Simulation summary

NaTi7Al4N4 (Aem2), far pair by r²SCAN -> shortest distance between the two Na atoms 5.189 Å